GGA-PBEsol run on LaPt4Al3 in R-3m finished: mean atomic volume = 17 Å³ per atom
r²SCAN run on Cd3ZnHgSe3Te2 in Cm finished: mean atomic volume = 30 Å³ per atom
MACE-MPA-0+D3(BJ) (machine-learned potential) run on BaSr2Hf3O9 in P4/mmm finished: mean atomic volume = 14 Å³ per atom
r²SCAN run on Cu8Co in I4/mmm finished: mean atomic volume = 11 Å³ per atom
LDA run on CeTeH in P63/mmc finished: mean atomic volume = 20 Å³ per atom
OFR2 run on SnP in I4mm finished: mean atomic volume = 22 Å³ per atom
GGA-PBEsol run on SrGeBr6 in Fm-3m finished: mean atomic volume = 41 Å³ per atom
r²SCAN run on MgTaRh2 in Fm-3m finished: mean atomic volume = 15 Å³ per atom
vdW-DF run on Ca3ZnO4 in I4/mmm finished: mean atomic volume = 14 Å³ per atom
HSE run on Cd2PbHgSTe3 in Pm finished: mean atomic volume = 36 Å³ per atom
SevenNet-l3i5 (machine-learned potential) run on MgPt2In in I4/mmm, +1.5% biaxial strain in the (001) plane finished: mean atomic volume = 17 Å³ per atom
r²SCAN run on Ca2Ga3Zn in Cm finished: mean atomic volume = 21 Å³ per atom
HISS+SOC run on LiCaRuGa3 in R3m, -1.5% biaxial strain parallel to (0001) finished: mean atomic volume = 17 Å³ per atom
SevenNet-0 (machine-learned potential) run on Ni4Zn3Al in I4/mmm finished: mean atomic volume = 12 Å³ per atom
r2SCAN+rVV10 run on Mg2Cd3Se5 in I-4m2, +1% biaxial strain parallel to (001) finished: mean atomic volume = 28 Å³ per atom
HSE12 run on Sr2MnTeO6 in Fm-3m (remark: not the ground state) finished: mean atomic volume = 13 Å³ per atom
LDA run on C6N6O3 in P63/m finished: mean atomic volume = 12 Å³ per atom
r2SCAN+D3(BJ) run on InGa2Te2Se in Cm finished: mean atomic volume = 31 Å³ per atom
r²SCAN run on Pb3SnTe4 in P4/mmm finished: mean atomic volume = 34 Å³ per atom
LDA run on In2Al4N3P3 in P3m1 finished: mean atomic volume = 16 Å³ per atom
r2SCAN+SOC run on ScZr3 in P-6m2 finished: mean atomic volume = 24 Å³ per atom
rVV10 run on BSeCl in Amm2 finished: mean atomic volume = 24 Å³ per atom
GGA-PBEsol run on Pd3In in Pm-3m, under uniaxial strain of -0.8% in the [110] direction finished: mean atomic volume = 16 Å³ per atom
PET-OMat-S (machine-learned potential) run on Zr3MoRh2 in P4/mmm finished: mean atomic volume = 18 Å³ per atom
BEEF-vdW run on HfPdCuGa2 in I-4m2 finished: mean atomic volume = 17 Å³ per atom
r²SCAN run on MgCdZn3O5 in R3m finished: mean atomic volume = 13 Å³ per atom
GGA-PBEsol run on Ba6SiGeO2 in Imm2, at p = 2 GPa finished: mean atomic volume = 28 Å³ per atom
HSE12s run on Au3GeBi2 in I4/mmm finished: mean atomic volume = 24 Å³ per atom
PET-OMat-S (machine-learned potential) run on half-Heusler ScPdSb in F-43m, +1.5% biaxial strain in the (001) plane finished: mean atomic volume = 22 Å³ per atom
r2SCAN+D3(BJ) run on C2Cl4S2 in P21/c, at 3 GPa finished: mean atomic volume = 19 Å³ per atom
LDA run on SnBi4Se7 in P-3m1 finished: mean atomic volume = 27 Å³ per atom
MACE-MPA-0 (machine-learned potential) run on Mg3HgS4 in P-43m, +1% biaxial strain parallel to (110) finished: mean atomic volume = 24 Å³ per atom